Relaxed structures from a DFT study of cleavage through a sheet of Ge on Si sites in the (111) plane of CoSi2 (Fm-3m); fluorite-type structure, 2.05 Ge per nm² or 1 per 4 primitive cells of the plane, neutral cell, cut between atomic planes 1.53 Å apart, with Si outermost on both sides

They can include metastable forms, forms that only their symmetry keeps from distorting, and reference structures, such as a clean host or a free molecule. Many lattices were held, and may come from another functional. Learned potentials proposed many of the starting structures, and made any amorphous part.

A slab (16 Co, 1 Ge and 31 Si atoms), relaxed in r2SCAN with the first 16 atoms held:
48
Lattice="7.5133 0 0 3.7567 6.5068 0 0 0 23.2" pbc="T T F"
Co 3.757 2.168 10.084
Co 7.513 2.168 10.084
Co 5.635 5.422 10.084
Co 9.392 5.422 10.084
Si 1.878 3.253 10.851
Si 5.635 3.253 10.851
Si 3.757 6.506 10.851
Si 7.513 6.506 10.851
Si 3.757 2.168 12.385
Si 7.513 2.168 12.385
Si 5.635 5.422 12.385
Si 9.392 5.422 12.385
Co 1.878 3.253 13.151
Co 5.635 3.253 13.151
Co 3.757 6.506 13.151
Co 7.513 6.506 13.151
Si 3.757 0 6.385
Si 1.879 3.252 6.385
Si 5.634 3.252 6.385
Si 3.757 6.506 6.388
Co 1.878 1.084 7.034
Co 5.635 1.084 7.034
Co 3.757 4.337 7.034
Co 7.513 4.337 7.028
Si 3.757 2.168 7.786
Si 7.513 2.169 7.786
Si 5.636 5.421 7.786
Si 9.391 5.421 7.786
Si 1.879 1.084 9.328
Si 5.635 1.084 9.328
Si 3.757 4.337 9.328
Si 7.513 4.337 9.324
Si 1.877 1.083 13.915
Si 5.636 1.083 13.915
Si 3.757 4.338 13.915
Si 7.513 4.337 13.912
Si 3.757 0.001 15.446
Si 1.88 3.252 15.446
Si 5.633 3.252 15.446
Si 3.757 6.506 15.449
Co 1.865 1.076 16.208
Co 5.649 1.076 16.208
Co 7.513 4.337 16.206
Co 3.757 4.353 16.208
Si 7.513 2.178 16.843
Si 5.644 5.416 16.843
Si 9.383 5.416 16.843
Ge 3.757 2.168 17.08

A periodic cell of the crystal with a sheet of the guest (Co16GeSi31), relaxed in r2SCAN with its height free:
{"group": "R3m", "cell": {"a": 7.513, "c": 36.803}, "sites": [["Co", "3a", 0, 0, 0.0416], ["Co", "3a", 0, 0, 0.2907], ["Co", "3a", 0, 0, 0.5417], ["Co", "3a", 0, 0, 0.7919], ["Co", "9b", 0.0001, 0.5, 0.7918], ["Co", "9b", 0.0001, 0.5001, 0.5416], ["Co", "9b", 0.1669, 0.3337, 0.6249], ["Co", "9b", 0.1688, 0.3375, 0.3753], ["Ge", "3a", 0, 0, 0.3542], ["Si", "3a", 0, 0, 0.1045], ["Si", "3a", 0, 0, 0.2286], ["Si", "3a", 0, 0, 0.4791], ["Si", "3a", 0, 0, 0.6042], ["Si", "3a", 0, 0, 0.7294], ["Si", "3a", 0, 0, 0.8544], ["Si", "3a", 0, 0, 0.9789], ["Si", "9b", 0.0001, 0.5001, 0.479], ["Si", "9b", 0.0004, 0.5002, 0.6042], ["Si", "9b", 0.0033, 0.5017, 0.7295], ["Si", "9b", 0.1667, 0.3335, 0.5622], ["Si", "9b", 0.1667, 0.3335, 0.1877], ["Si", "9b", 0.1668, 0.3335, 0.4379], ["Si", "9b", 0.1668, 0.3335, 0.6876], ["Si", "9b", 0.1683, 0.3366, 0.3119]]}
